Formula; Space group; System; Theory; Remark; Result
monoclinic ordered Ga0.75Al0.25Sb; Cm; (010) surface plane, 6.5 Å slab; DFT (PBEsol); -; "nearest-neighbor distance averaged over all atoms 2.651 Å; film thickness (nucleus to nucleus) 4.889 Å; minimum nearest-neighbour distance 2.635 Å"
rhombohedral GaAlO3; R3c; (11-20) surface plane, 4.9 Å slab; DFT (PBEsol); -; "nearest-neighbor distance averaged over all atoms 1.835 Å; film thickness (nucleus to nucleus) 4.261 Å; minimum nearest-neighbour distance 1.758 Å"
Al; -; (111) surface slab, approx. thickness 12 Å, Sn instead of the outermost Al; DFT (PBE); -; "nearest-neighbor distance averaged over all atoms 2.855 Å; thickness t measured between outermost atomic centres 10.25 Å; distance from a substituted site to the nearest host atom in the film 3.229 Å"
TiNiSi; F-43m; (110) surface, 9.9 Å film; DFT (PBE); -; "nearest-neighbor distance averaged over all atoms 2.353 Å; film thickness (nucleus to nucleus) 7.870 Å; minimum nearest-neighbour distance 2.312 Å"
orthorhombic Ni2CuSn; Ama2; (100) surface plane, 8.5 Å slab; DFT (PBEsol); -; "nearest-neighbor distance averaged over all atoms 2.520 Å; film thickness (nucleus to nucleus) 6.767 Å; minimum nearest-neighbour distance 2.472 Å"
VSi2; -; (0001) surface slab, approx. thickness 8 Å, Nb instead of the outermost V; DFT (PBE); doubtful; "nearest-neighbor distance averaged over all atoms 2.517 Å; thickness t measured between outermost atomic centres 6.497 Å; distance from a substituted site to the nearest host atom in the film 2.558 Å"
YSc2InN4; I-4m2; (100) surface, 6.9 Å film; DFT (PBEsol); -; "nearest-neighbor distance averaged over all atoms 2.215 Å; film thickness (nucleus to nucleus) 4.712 Å; minimum nearest-neighbour distance 2.152 Å"
hexagonal NiCu; P-6m2; (11-20) surface plane, 7.4 Å slab; DFT (PBEsol); -; "nearest-neighbor distance averaged over all atoms 2.384 Å; film thickness (nucleus to nucleus) 6.128 Å; minimum nearest-neighbour distance 2.327 Å"
trigonal ordered Sc0.5Al0.5N; P3m1; (11-20) surface plane, 10.0 Å slab; DFT (PBEsol); -; "nearest-neighbor distance averaged over all atoms 1.905 Å; film thickness (nucleus to nucleus) 8.590 Å; minimum nearest-neighbour distance 1.811 Å"
orthorhombic Pd2Ga; Pnma; (001) surface plane, 15.6 Å slab; DFT (PBEsol); -; "nearest-neighbor distance averaged over all atoms 2.527 Å; film thickness (nucleus to nucleus) 14.27 Å; minimum nearest-neighbour distance 2.437 Å"
orthorhombic MnFe2Ni3; Pmmm; (110) surface plane, 6.1 Å slab; DFT (PBEsol); -; "nearest-neighbor distance averaged over all atoms 2.424 Å; film thickness (nucleus to nucleus) 4.459 Å; minimum nearest-neighbour distance 2.379 Å"
Al3Ag; -; (111) surface slab, approx. thickness 9 Å, Sn instead of the outermost Ag; DFT (PBEsol); -; "nearest-neighbor distance averaged over all atoms 2.838 Å; thickness t measured between outermost atomic centres 8.765 Å; distance from a substituted site to the nearest host atom in the film 2.982 Å"